{"compound": "CuSn2", "space_group": "Pnma", "method": "r²SCAN", "width of the photon-energy range with hyperbolic dispersion [eV]": 0.00, "average interband dielectric loss factor ε″ over the 800–2500 nm band": 85}
{"compound": "Sc₂HfZn₆", "space_group": "P6/mmm, No. 191", "method": "r²SCAN", "width of the photon-energy range with hyperbolic dispersion [eV]": 0.00, "average interband dielectric loss factor ε″ over the 800–2500 nm band": 25}
{"compound": "BaScZn4", "space_group": "P6/mmm", "method": "r²SCAN", "width of the photon-energy range with hyperbolic dispersion [eV]": 0.00, "average interband dielectric loss factor ε″ over the 800–2500 nm band": 32}
{"compound": "Sr2Au4In2Al", "space_group": "I4/mmm", "method": "r²SCAN", "width of the photon-energy range with hyperbolic dispersion [eV]": 0.00, "average interband dielectric loss factor ε″ over the 800–2500 nm band": 29}